H-terminated Ge(111) (one H per surface Ge atom), etch step (*Ge)GeF3 → *GeF + GeF2(g) (GeF2 leaving), 1.25 nm² cell by transition-state theory on r2SCAN+rVV10 (remark: this method missed its lab check on barriers; the products lie above the transition state) => common logarithm of the barrier-crossing rate coefficient in s⁻¹ at 25 °C -5.4, common logarithm of the barrier-crossing rate coefficient in s⁻¹ at 250 °C 2.5, common logarithm of the barrier-crossing rate coefficient in s⁻¹ at 600 °C 6.7
SiO2(101) (α-cristobalite, 4.9 single silanols/nm²), reaction La-O-H* + SiCl4 → La-O-SiCl3* + HCl (next cycle's ligand exchange; following O-H* + LaCp3 → O-La(C5H5)2* + CpH and then O-La(C5H5)2* + H2O → O-La(C5H5)(OH)* + CpH and then O-La(C5H5)(OH)* + H2O → O-La(OH)2* + CpH; the grafted La is bonded to two O and two OH of the surface), 1.63 nm² cell by transition-state theory on RPBE//r2SCAN+rVV10 (remark: r2SCAN+rVV10 missed its lab check on barriers; a lower path may exist; the starting surface has a lower form) => decimal log of the rate constant in s⁻¹ for passing the barrier from an intermediate at 100 °C 8.8, decimal log of the rate constant in s⁻¹ for passing the barrier from an intermediate at 200 °C 9.7, decimal log of the rate constant in s⁻¹ for passing the barrier from an intermediate at 300 °C 10.2, decimal log of the rate constant in s⁻¹ for passing the barrier from an intermediate at 400 °C 10.6
clean adatom-reconstructed Si(111)-2×2, reaction Si3H8(g) → Si2H5* + SiH3* (dissociative adsorption; Si2H5 goes to the Si adatom and SiH3 to the Si rest atom) at an adatom and the nearest rest atom (bare Si and bare Si), 1.54 nm² cell by transition-state theory on r2SCAN+rVV10 (remark: this method missed its lab check on barriers) => common logarithm of the rate coefficient in s⁻¹ for reaction from the adsorbed state at T = 800 °C 9.9, common logarithm of the rate coefficient in s⁻¹ for reaction from the adsorbed state at T = 1000 °C 10.2
(2×1)-reconstructed Si(001) slab with the remaining surface sites capped by H atoms, reaction F* + H* → HF(g) (recombinative desorption) at facing atoms of two dimer rows (Si-F and Ge-H), 2.36 nm² cell by transition-state theory on HSE06-D3(BJ)//r2SCAN+rVV10 (remark: r2SCAN+rVV10 missed its lab check on barriers; a state with two lone dangling bonds may have a lower, spin-polarized form) => log₁₀[k(400 °C)/s⁻¹] for the barrier-crossing step -8.6, log₁₀[k(600 °C)/s⁻¹] for the barrier-crossing step -3.6, log₁₀[k(800 °C)/s⁻¹] for the barrier-crossing step -0.4, log₁₀[k(1000 °C)/s⁻¹] for the barrier-crossing step 1.8
hydroxyl-covered α-phase Al2O3(1-102), terminal OH 4.1 nm⁻², bridging OH 4.1 nm⁻², etch step *Al + *OH + HF(g) + HF(g) → *Al-F + HF(g) + H2O(g) (HF turning OH into H2O, with a second HF as the proton's relay), 1.22 nm² cell by transition-state theory on HSE06-D3(BJ)//r2SCAN+rVV10 (remark: not checked against measurements; a higher saddle may lie on the way; a lower path may exist; the products lie above the transition state; the saddle covers only a later part of the step) => common logarithm of the barrier-crossing rate coefficient in s⁻¹ from the beginning of the reaction path at 25 °C 2.4, common logarithm of the barrier-crossing rate coefficient in s⁻¹ from the beginning of the reaction path at 250 °C 7.1, common logarithm of the barrier-crossing rate coefficient in s⁻¹ from the beginning of the reaction path at 600 °C 9.6
(0001) surface of β-Si3N4 terminated by NH2 (6.0 nm⁻²) and NH (6.0 nm⁻²), etch step (*N)2(*NH)Si(OH) + HF(g) + H2O(g) → (*N)2SiF(OH)···*NH2 + H2O(g) (HF adding across the Si-N back bond (to *NH), with H2O as the proton's relay), 1.50 nm² cell by transition-state theory on rev-vdW-DF2//r2SCAN+rVV10 (remark: r2SCAN+rVV10 missed its lab check on barriers; a proton is already shared or passed in the adsorbed state; the products lie above the transition state) => common logarithm of the rate coefficient in s⁻¹ for crossing the barrier from the adsorbed state at 25 °C -9.1, common logarithm of the rate coefficient in s⁻¹ for crossing the barrier from the adsorbed state at 250 °C -0.2, common logarithm of the rate coefficient in s⁻¹ for crossing the barrier from the adsorbed state at 600 °C 4.6